CaZnIn2N2 (Imma) by DFT-PBEsol (remark: doubtful: the cell and its end members may not have kept one structure) -> mixing energy relative to CaInN and ZnInN in the P4/nmm structure 84.19 meV/atom